Computed values

Crystal  Space group  Case  Theory  Remark  ΔE$_{f}$ [eV]
tetragonal MgTaNbO$_{6}$  P4$_{2}$nm, tetragonal  neutral vacancy on the O sublattice (site 2 of 3), 36-atom supercell, referenced to the pure elements  r2SCAN  -  6.6
hexagonal SrMg$_{4}$Ti  P-6m2, hexagonal  neutral Ti-on-Mg antisite defect (next to 6 Mg), 36-atom supercell, referenced to the pure elements  PET-OMat-S (machine-learned potential)  -  1.4
trigonal InGa$_{2}$P$_{2}$Sb  P3m1, trigonal  neutral vacancy on the Sb sublattice, 24-atom supercell, referenced to the pure elements  MACE-MPA-0 (machine-learned potential)  -  0.0
Al2TaNbO8  Pnc2  neutral Al vacancy (site 2 of 2), 48-atom cell, from the pure elements  MACE-MPA-0 (machine-learned potential)  -  11.4
tetragonal TaVN  P4/nmm, tetragonal  neutral native N interstitial, 24-atom supercell, referenced to the pure elements  LDA  doubtful: it includes the strain energy of another functional's geometry  -2.3
rhombohedral TaNb$_{2}$VC$_{3}$  R3m, rhombohedral  neutral vacancy on the Ta sublattice, 28-atom supercell, referenced to the pure elements  PBE  -  5.1
ScGa2AlO6  R3  neutral Al-on-Sc antisite, 40-atom cell, from the pure elements  rev-vdW-DF2  doubtful: it includes the strain energy of another functional's geometry  1.1
hexagonal WS$_{2}$  P6$_{3}$/mmc, hexagonal  neutral vacancy on the S sublattice, W-rich environment, 24 atoms per supercell  PET-OMAD-S+D3(BJ) (machine-learned potential)  -  2.2